Simulation summary

When ZrSeS (P3m1) is calculated with rev-vdW-DF2, the density is 4.70 g/cm³ and the energy above competing phases is -1 meV/atom. We ran G0W0@r²SCAN on SbAsSe3 (P21/c) and found that its electrons' onset of fast impact ionisation by G0W0 is 5.08 eV, its holes' onset of fast impact ionisation by G0W0 is 3.7 eV, its lifetime of electrons 15 eV above the conduction bottom by G0W0 is 0.50 fs and its calculated band gap by G0W0, as the ionisation rates use it is 1.89 eV. We ran HSE06, of the electrons alone, at long wavelengths on Mg4Nb2O9 (P-3c1) and found that its birefringence is 0.021 and its refractive index is 1.906. When Ag2HgSI2 (Cmc21) is calculated with HSE06, the calculated least direct gap is 2.38 eV. We ran PBEsol on LaIr2As2 (P4/nmm) and found that its volume is 18.3 Å³/atom. We ran r²SCAN on SrNiSn (P21/c) and found that its calculated band gap is 0.00 eV. We ran r²SCAN+rVV10 on Rb2CuBr5 (P4/mmm) and found that its energy of formation is -1.13 eV/atom. When the (131) surface plane of RbCuBr2 (Cmcm) is calculated with r²SCAN+rVV10, the surface energy is 0.26 J/m2. We ran r²SCAN on SrCaCoN2 (C2/m) and found that its shear modulus is 26 GPa and its Young's modulus is 67 GPa. When LiMnVF6 (P42nm) is calculated with HSE06, the birefringence at 193 nm on HSE06's bands is 0.009 and the refractive index at 193 nm on HSE06's bands is 1.63. We ran r²SCAN+rVV10 on the (221) surface plane of Na13Cd2 (P-1) and found that its surface energy is 0.31 J/m2. We ran r²SCAN on Cu4HgIn (F-43m) and found that its density is 10.77 g/cm³, its energy above competing phases is 74 meV/atom, its cohesive energy is 3.02 eV/atom and its states at Fermi level is 0.38 per eV per atom. We ran r²SCAN+rVV10 on bismuth oxysulphide (Bi2O2S) (Pnnm) and found that its volume is 17.6 Å³/atom. We ran r²SCAN on the (331) surface of Hf2TcIr (Fm-3m) and found that its surface energy is 2.84 J/m2. When ScRu4Ga3 (Im-3m) is calculated with r²SCAN (remark: the magnetic order is undecided), the net moment is 0.10 μB/atom. When RbPt2Se3 (R-3m) is calculated with HSE06, the lattice thermal conductivity along a at 300 K by the Boltzmann equation in HSE06 is 2.99 W/(m K), the lattice thermal conductivity along b at 300 K by the Boltzmann equation in HSE06 is 2.99 W/(m K), the lattice thermal conductivity along c at 300 K by the Boltzmann equation in HSE06 is 0.35 W/(m K), the free path beyond which half of the heat is carried at 300 K by the Boltzmann equation in HSE06 is 14.0 nm, the mean lattice thermal conductivity with one isotope of each element at 300 K by the Boltzmann equation in HSE06 is 2.21 W/(m K) and the share of the heat-carrying phonons' scattering that is by four-phonon collisions at 300 K by the Boltzmann equation in HSE06 is 13.9 %. When Zr6N (P-31m) is calculated with phonons alone in r²SCAN, at 300 K, the mean free path of electrons at 300 K in r2SCAN is 3.5 nm. When TiNb4Mo3 (Pmmm) is calculated with r²SCAN, the resistivity at 300 K of a square wire 8 nm wide in r2SCAN, with any correction for spin-orbit coupling is 21.1 μΩ cm, the Drude lifetime of the electrons at 300 K in r2SCAN, with any correction for spin-orbit coupling is 7.2 fs, the phonon-limited resistivity at 77 K by Ziman's formula in r2SCAN, with any correction for spin-orbit coupling is 2.64 μΩ cm, the plasma energy in r2SCAN, with any correction for spin-orbit coupling is 5.99 eV, the rise of the phonon-limited resistivity with temperature at 300 K in r2SCAN, with any correction for spin-orbit coupling is 0.368 % per K and the ratio of the highest to the lowest resistivity by direction is 1.90. When Sc8As4S3 (C2/m) is calculated with r²SCAN, the shear modulus is 59 GPa and the Young's modulus is 144 GPa. When the (321) surface plane of TaMo3 (Pm-3n) is calculated with r²SCAN, the surface energy is 3.09 J/m2. We ran r²SCAN+U on CaCuV2O7 (P21/c) and found that its energy of formation is -2.33 eV/atom. When SnSiO4 (I-4) is calculated with r²SCAN, the calculated band gap is 3.97 eV. When scandium digermanide (ScGe2) (Cmcm) is calculated with PBEsol, the bulk modulus is 90 GPa. We ran r²SCAN on the (311) surface of Fe2TiGa (Fm-3m) and found that its work function is 3.82 eV.